monoclinic HfO2 [P21/c], Y on Hf's site next to interstitial Cu, charge -1, spin 1/2, about C1 symmetry, nucleus: Hf with 7 O at 2.08 to 2.27 Å and 1 Cu at 2.70 Å, 2.7 Å from the atom with the most spin by HSE06 (remark: this charge is never the stable one) → net spin on the atom (in its Voronoi cell) 0.117 electrons, net s spin on the atom (in its PAW sphere) 0.001 electrons, net p spin on the atom (in its PAW sphere) 0.002 electrons, net d spin on the atom (in its PAW sphere) 0.100 electrons
4H-silicon carbide, As(Si)–F(C) center, 4H polytype, charge +1, spin 1/2, on the hexagonal site of Si and the quasi-cubic site of C, about C1 symmetry, nucleus: Si with 4 C at 1.88 to 1.89 Å, 2.94 Å from the atom with the most spin by HSE06 → net spin on the atom (in its Voronoi cell) 0.027 electrons, net s spin on the atom (in its PAW sphere) 0.004 electrons, net p spin on the atom (in its PAW sphere) 0.005 electrons, net d spin on the atom (in its PAW sphere) 0.005 electrons